DFT results

RPBE run on regular near-interface Si–Si bond in SiO2/Si0.75Ge0.25(001) (Si0.75Ge0.25 pseudomorphic to Si), 1.6 Å into the Si0.75Ge0.25 from interface 1, total charge 0, reaction: Si-Si + H2S → Si-SH + H-Si (remark: one path at one site in one model; an end point may not be fully relaxed; more than one step, with one saddle converged; not checked against measurements) finished: TS energy referenced to the separated reactants, neutral site and gas-phase H2S = 3.67 eV